1. rubidium orthosilicate (Rb4SiO4) (space group P-1), -2% axial strain in the [100] direction: HSE06@PBE calculated band-gap energy 4.36 eV
2. MgCdSSe (space group R3m), +0.75% uniaxial strain along [0001]: hybrid DFT (HSE06) calculated band-gap energy 2.16 eV
3. Hg4Se3Te (space group R3m), +2% biaxial strain in the (0001) plane, other dimensions held: hybrid DFT (HSE06) calculated band-gap energy 0.00 eV
4. HfNbGe2 (space group P-6m2), pressure: 5 GPa: DFT (LDA) calculated band-gap energy 0.00 eV
5. RbKZnS (space group F-43m): DD-r2SCANH calculated band-gap energy 3.01 eV
6. MgCo6As4 (space group P-6m2): DFT (r2SCAN) calculated band-gap energy 0.00 eV
7. ThZrTiO6 (space group Cm), -0.8% axial strain in the [100] direction: hybrid DFT (HSE06) calculated band-gap energy 5.03 eV
8. In5N3Sb2 (space group R3m): hybrid DFT (HSE06) calculated band-gap energy 0.00 eV
9. bismuth oxysulphide (Bi2O2S) (space group Pnnm), pressure: 4.5 GPa: DFT (r2SCAN) calculated band-gap energy 1.17 eV
10. CuBiTe (space group C2/c): DFT (r2SCAN) calculated band-gap energy 0.00 eV
11. octahydridosilsesquioxane (Si2O3H2): HSE06+D3 calculated band-gap energy 8.20 eV
12. D03 triiron silicide, -1.2% axial strain in the [001] direction: hybrid DFT (HSE06) calculated band-gap energy 0.00 eV [observed: unstrained Fe3Si (Fm-3m): band gap 0 eV (metallic, no gap)]